{"formula": "MnRbP3O9", "sg": "Pnma", "xc": "r²SCAN+U shifted to the HSE06 gap", "onset of direct absorption at 1 per μm [eV]": 6.55, "calculated onset above band gap [eV]": 1.14, "onset of direct absorption at 10 per μm [eV]": 8.46, "direct absorption at 589 nm [per μm]": 0.00, "efficiency of an ideal solar cell 0.5 μm thick by direct absorption [%]": 0.0}
{"formula": "Cu3NiO(PO4)2", "sg": "P21/c", "xc": "r²SCAN+U", "bulk modulus [GPa]": 125}
{"formula": "HfVI6", "sg": "P-31m", "xc": "r²SCAN+U+rVV10", "sizes of spin moments (with spin-orbit coupling, V) [μB]": 2.60}
{"formula": "Sc4BBr5", "sg": "C2/m", "xc": "r2SCAN meta-GGA", "volume [Å³/atom]": 24}
{"formula": "WN2", "sg": "P6422", "xc": "r2SCAN meta-GGA", "density [g/cm³]": 5.65, "experimental value": "WN2 (hexagonal): density = 7700 kg/m³"}
{"formula": "aluminum thiophosphate", "sg": "P222", "xc": "r²SCAN+rVV10", "elastic constant (C44) [GPa]": 6.5, "elastic constant (C55) [GPa]": 5.5, "elastic constant (C66) [GPa]": 0.2}
{"formula": "SnMgLa2", "sg": "P4/mmm", "xc": "r2SCAN meta-GGA", "volume [Å³/atom]": 30}
{"formula": "AuS2Br2", "sg": "P-1", "xc": "r²SCAN+rVV10", "electrons per atom (filled shells, Au 5d)": 9.3, "band centre from the valence band top (filled shells, Au 5d) [eV]": -4.14, "electrons per atom (filled shells, S 3p)": 4.1, "electrons per atom (filled shells, Br 4p)": 5.3, "band centre from the valence band top (filled shells, Br 4p) [eV]": -2.49}
{"formula": "PdAg2Au", "sg": "P4/mmm", "xc": "r2SCAN meta-GGA", "shear modulus [GPa]": 35.1, "Young's modulus [GPa]": 96.9, "Poisson ratio": 0.38, "density [g/cm³]": 12.9, "hydrostatic bulk modulus [GPa]": 134, "universal anisotropy index": 1.1}
{"formula": "Ga3Zn6Ag2", "sg": "P-1", "xc": "r2SCAN meta-GGA", "states at the Fermi level [per eV per atom]": 0.24}
{"formula": "PbNa4Ge2Te6", "sg": "C2", "xc": "r²SCAN+rVV10", "volume [Å³/atom]": 31}
{"formula": "Sn4Ir2La", "sg": "Pnma", "case": "119Sn Mössbauer spectrum", "xc": "r2SCAN meta-GGA", "mean isomer shift against CaSnO3 or SnO2 [mm/s]": 1.79}
{"formula": "InIr4Y2Si3", "sg": "P-4m2", "xc": "r2SCAN meta-GGA", "interband ε2 (0.5 eV)": 41, "interband ε2 (0.75 eV)": 36, "interband ε2 (1 eV)": 38, "interband ε2 (1.25 eV)": 25, "interband ε2 (1.5 eV)": 20, "interband ε2 (2 eV)": 16}
{"formula": "InTeS2", "sg": "R-3m", "xc": "r²SCAN+rVV10", "electrons per atom (filled shells, In 5s)": 0.9, "band centre from the Fermi level (filled shells, In 5s) [eV]": -7.36, "electrons per atom (filled shells, In 5p)": 1.6, "electrons per atom (filled shells, Te 5s)": 2.0, "band centre from the Fermi level (filled shells, Te 5s) [eV]": -11.03, "electrons per atom (filled shells, Te 5p)": 3.8}
{"formula": "HfZnN2", "sg": "I-42d", "xc": "r2SCAN meta-GGA", "formation energy [eV/atom]": -1.1}
{"formula": "Fr5IrO6", "sg": "C2/m", "xc": "HSE06 hybrid DFT", "calculated band gap [eV]": 0.8}
{"formula": "K2RhAgH6", "sg": "P-3m1", "xc": "r2SCAN meta-GGA", "electron effective mass [m_e]": 0.66}
{"formula": "Al4PtSi", "sg": "R-3m", "xc": "r2SCAN meta-GGA", "formation energy [eV/atom]": -0.5}
{"formula": "Zn8CuPd2", "sg": "P-1", "xc": "r2SCAN meta-GGA", "unscreened plasma energy of free electrons [eV]": 7.47, "least unscreened plasma energy over polarisations [eV]": 6.86, "lowest plasmon [eV]": 12.53, "plasmonic quality −ε1/ε2 at 633 nm": 0.70, "sunlight absorbed by an opaque piece [%]": 24, "daylight through a 10 nm film [%]": 26}
{"formula": "Co5Mn2Ti", "sg": "I4/mmm", "xc": "r2SCAN meta-GGA", "states at the Fermi level [per eV per atom]": 0.63}
{"formula": "Al4IrY2Ge2", "sg": "I4/mmm", "xc": "r2SCAN meta-GGA", "shear modulus [GPa]": 66.8, "Young's modulus [GPa]": 164, "Poisson ratio": 0.23, "density [g/cm³]": 5.98, "hydrostatic bulk modulus [GPa]": 101, "universal anisotropy index": 0.13}
{"formula": "PtMn3S8", "sg": "R-3m", "xc": "r²SCAN+rVV10", "elastic constant (C11) [GPa]": 139, "elastic constant (C12) [GPa]": 33.0, "elastic constant (C13) [GPa]": 13.0, "elastic constant (C33) [GPa]": 36.0, "elastic constant (C44) [GPa]": 7.7, "elastic constant (C14) [GPa]": 1.0}
{"formula": "RbCdRuCl6", "sg": "C2", "xc": "r²SCAN+rVV10", "nearest neighbours (Ru–Cl) [Å]": 2.36, "nearest neighbours (Cd–Cl) [Å]": 2.60, "nearest neighbours (Rb–Cl) [Å]": 3.18}
{"formula": "Be3SrO4", "sg": "P-62c", "xc": "r²SCAN shifted to the HSE06 gap", "refractive index at long wavelengths": 1.69, "electronic permittivity": 2.87, "refractive index at 589 nm": 1.71, "birefringence at long wavelengths": 0.020, "birefringence at 589 nm": 0.020, "Abbe number": 62}